Crystal  Space group  Theory  Remark  Isotropic aggregate VP [km s⁻¹]  Shear sound speed (polycrystalline) [km s⁻¹]  θD from the mean sound velocity [K]
Cu6MgAl  Fm-3m  EAM (force field)  -  4.609  1.832  256.3
La2LuZr3Ga4  C222  DFT-PBEsol  -  4.151  2.172  253.0
NbNiCuIn  F-43m  PET-OMat-S (machine-learned potential)  -  4.825  2.259  305.6
Ni7Rh  Fm-3m  PET-OMat-S (machine-learned potential)  -  5.885  3.173  470.2
In2Ga2P3Sb  Cmm2  DFT (r2SCAN)  -  4.936  2.803  317.4
ordered Mg0.75Hg0.25S  P-43m  PET-OMAD-S (machine-learned potential)  -  4.680  2.141  252.1
ordered Mg0.25Cd0.25Zn0.5S  I-4  DFT-PBEsol  -  5.116  2.519  303.9
VCr3  Fm-3m  PET-OMAD-S (machine-learned potential)  -  6.581  3.088  458.8
As2B5PSb2  Imm2  DFT-PBEsol  -  7.191  4.570  611.1
CrFe3Zr2  R-3m  DFT-PBEsol  not the ground state  5.819  2.769  388.0
CuRuTi2  Fm-3m  PET-OMAD-S (machine-learned potential)  -  5.124  1.893  264.9
KRbAl2O4  I-4  DFT-PBEsol  -  5.763  2.989  404.9
InMgRhZr  F-43m  PET-OMat-S (machine-learned potential)  -  4.487  2.080  261.7
TaMnIrAl  F-43m  DFT (LDA)  -  5.642  3.072  427.8
Co4Al4Si3Ge  I4mm  DFT-PBEsol  -  7.020  3.873  543.5
PtRuSi4Ti4  C2/m  DFT-PBEsol  -  6.704  3.712  503.6